First-principles data

a neutral Rh atom interacting with a neutral Au atom in vacuum (lowest-energy electronic state found) was studied in scalar-relativistic r2SCAN, where its highest occupied orbital energy (0.4 Å apart) equals -4.30 eV, its highest occupied orbital energy (0.45 Å apart) equals -4.08 eV, its highest occupied orbital energy (0.5 Å apart) equals -4.86 eV, its highest occupied orbital energy (0.6 Å apart) equals -5.67 eV, its highest occupied orbital energy (0.7 Å apart) equals -5.40 eV and its highest occupied orbital energy (0.8 Å apart) equals -5.24 eV.